Crystal, Space group, System, Functional, Remark, Result, observed
monoclinic Hf₃N₄ (trihafnium tetranitride), #12, ε_biax = -0.75% in the (001) plane, r2SCAN, -, first-shell N bond distance (max.) 2.334 Å; strain perpendicular to the (001) plane 0.442 %, -
Ti3S, Cmcm, -, OFR2, -, average volume per atom 14.8 Å^3/atom, -
monoclinic Al₂Se₃ (dialuminum triselenide), #9, ε_biax = +1% in the (001) plane, PBEsol+D3(BJ), -, elastic strain energy 1.178 meV/atom; average in-plane stress (σxx + σyy)/2 (tensile > 0) 0.818 GPa, -
Al2Tl2SSe3, P3m1, -1% biaxial strain in the (0001) plane, evGW0@r²SCAN, -, calculated VBM–CBM gap 0.40 eV, -
trigonal TaPt₂SSe₅, #156, ε_biax = +1.6% in the (0001) plane, rVV10, without LO-TO splitting, ω_max(Γ) 295 cm^-1, -
hexagonal Sc₃PdGa₃Ge₂, #189, -, HSE06, -, average volume per atom 17.4 Å^3/atom, -
hexagonal TaAg₃, #187, -, MS2, -, average DOS within approximately ±0.2 eV of the Fermi level 0.473 states/eV per atom; mean magnitude of the group velocity on the Fermi surface 6.431 10⁵ m/s, -
trigonal BaSrCa₂O₂Se₂, #156, -, r²SCAN+D3(BJ), -, effective mass of electrons 0.36 m₀, -
tetragonal Nb₂VSi₂, #127, -, r2SCAN, -, average DOS within approximately ±0.2 eV of the Fermi level 0.673 states/eV per atom, -
YZr2NbO8, I-4, -, r2SCAN, -, heat of formation -3.56 eV/atom, -
Sn3S2I2, C2/m, -, rVV10, without LO-TO splitting, ω_max(Γ) 218 cm^-1, -
orthorhombic diantimony triselenide, #62, -, LDA, -, calculated VBM–CBM gap 0.77 eV, "band gap = 1.2 eV (orthorhombic, 0 K, approximate)"
trigonal Mg₂BeP₂, #156, -, PBEsol, -, B0 68 GPa, -
tetragonal ordered Sc₀.₈₇₅Al₀.₁₂₅N, #139, -, PBEsol, -, C44 174.1 GPa; Poisson's ratio (Voigt–Reuss–Hill average) 0.194; longitudinal sound velocity vl (polycrystalline) 10.00 km s⁻¹; transverse wave speed cT in a polycrystalline solid 6.163 km s⁻¹; Debye temperature from elastic constants 914.4 K, -
rhombohedral TiSnPtS₆, #146, -, HSE06+D3(BJ), -, calculated VBM–CBM gap 1.19 eV, -
half-Heusler TiPtGe, #216, "ε = +2% along [001], all other strain components zero", HSE06, -, lowest ω_opt(Γ) (< 0 if imaginary) 194.2 cm^-1, -
Ta2V5, I4/mmm, on the lattice of Ta2Nb5, r²SCAN+D3(BJ)-ATM, -, average DOS within approximately ±0.2 eV of the Fermi level 1.835 states/eV per atom, -
triclinic Ca₄Sn₆AlZn, #1, -, r2SCAN, -, heat of formation -0.45 eV/atom, -
hexagonal Zn₂CoSn, #194, -, MACE-MPA-0 (machine-learned potential), -, heat of formation -0.01 eV/atom, -
monoclinic Sb₂Ge₂O₇, #12, under 12 GPa pressure, HSE06, -, average volume per atom 11.5 Å^3/atom, -
MgSnTe2, R-3m, at 2 GPa, r2SCAN, without LO-TO splitting, ω_max(Γ) 259 cm^-1, -
cubic ScIrCoGa, #216, -, r²SCAN+SOC, -, average DOS within approximately ±0.2 eV of the Fermi level 0.241 states/eV per atom, -
orthorhombic HfZr₂Rh₆Ga₃, #71, -, HSE06, -, average DOS within approximately ±0.4 eV of the Fermi level 0.227 states/eV per atom, -
Ruddlesden-Popper Ba2SnO4, I4/mmm, -, GW (G0W0@HSE06), -, calculated VBM–CBM gap 4.97 eV, -
Ca2CuAuZn4Sn2, Amm2, -, rev-vdW-DF2, -, average volume per atom 21.4 Å^3/atom, -
rhombohedral CsLaTe₂, #160, -, HSE06, -, "calculated direct gap Eg,dir 2.837 eV; harmonic mean of the directional hole effective masses 0.561 m₀", -
MoNiAl2, Fm-3m, +1% biaxial strain in the (001) plane, LDA, doubtful, elastic strain energy 1.719 meV/atom, -
BaZnAsI, R-3m, -, PET-OMat-S+D3(BJ) (machine-learned potential), -, B0 24 GPa, -
tetragonal CoNi₂In₃, #123, -, LDA, -, average DOS within approximately ±0.2 eV of the Fermi level 0.619 states/eV per atom; degree of spin polarisation around EF -6.24 %; largest local magnetic moment (spin contribution) 0.520 μB, -
orthorhombic In₃AlAs₂Sb₂, #35, uniaxial strain ε = -1% along [010], optB86b-vdW, -, calculated VBM–CBM gap 0.00 eV, -
cubic Sc₂RuCo, #225, -, HSE06, -, calculated VBM–CBM gap 0.00 eV, -
tetragonal Pd₃Au, #139, -, HSE06, -, average volume per atom 15.6 Å^3/atom, -